MnV3O(OH)10·H2O (space group No. 7)
functional: r2SCAN+U+rVV10
mass density: 3.11 g/cm^3
E_compound − E_competing phases: 5 meV/atom

EuY3S4 (space group Pmmm)
functional: DFT (r2SCAN)
mass density: 5.19 g/cm^3
E_compound − E_competing phases: 11 meV/atom
cohesive energy: 5.61 eV/atom
D(EF): 0.43 per eV per atom

CsFeSnTe3 (space group No. 69)
functional: r2SCAN+rVV10
mass density: 5.22 g/cm^3
E_compound − E_competing phases: 54 meV/atom
cohesive energy: 3.27 eV/atom
D(EF): 0.16 per eV per atom

FrFeSn2O6 (space group No. 10)
functional: r2SCAN+U
mass density: 5.41 g/cm^3
E_compound − E_competing phases: 39 meV/atom

lithium hexafluoroplatinate(IV) (space group No. 136)
functional: DFT (r2SCAN)
mass density: 5.50 g/cm^3
cohesive energy: 3.92 eV/atom
experiment: Li2PtF6 (Na2SnF6 type, P21/c): density = 5.41 g/cm³ (X-ray)

Cs2ScInBr6 (space group No. 225)
functional: DFT (r2SCAN)
mass density: 3.91 g/cm^3
E_compound − E_competing phases: 26 meV/atom
cohesive energy: 3.37 eV/atom

Ti3Os2Cu4 (space group No. 139)
functional: DFT-PBE
mass density: 10.41 g/cm^3
cohesive energy: 5.52 eV/atom
D(EF): 0.46 per eV per atom

K2FeF4 (space group I4/mmm)
functional: r2SCAN+U+rVV10
mass density: 3.17 g/cm^3
E_compound − E_competing phases: -3 meV/atom

Mo3Ni3SiP2 (space group No. 189)
functional: DFT (r2SCAN)
mass density: 8.35 g/cm^3
E_compound − E_competing phases: -11 meV/atom
cohesive energy: 5.25 eV/atom
D(EF): 0.36 per eV per atom

NaBC (space group No. 194)
functional: r2SCAN+rVV10
mass density: 2.70 g/cm^3
E_compound − E_competing phases: 11 meV/atom
cohesive energy: 5.17 eV/atom

LiZr5Ga3 (space group P63/mcm)
functional: DFT (r2SCAN)
mass density: 6.41 g/cm^3
E_compound − E_competing phases: 32 meV/atom
cohesive energy: 4.77 eV/atom
D(EF): 0.73 per eV per atom

CuZnPS4 (space group No. 82)
functional: r2SCAN+rVV10
mass density: 3.50 g/cm^3
E_compound − E_competing phases: -16 meV/atom
cohesive energy: 3.61 eV/atom